We ran r²SCAN+rVV10 on the band of the symmetric Mo-Cl stretch of Cl bonded to Mo (mixed with the skeletal bend at Mo bonded to two Cl, N and two O; one mode per cell) at the reacting site after the step O-MoOCl3* + NH3 → O-MoOCl2(NH2)* + HCl (earlier: MoOCl4 binds at O-H and loses Cl as HCl) on SiO2(101) (α-cristobalite, 4.9 single silanols/nm²) (1.6 nm² cell) (remark: the product may have lower forms; less sure, as it couples to atoms that were held) and found that its fraction of the band's vibrational character from the assigned motion is 52 %.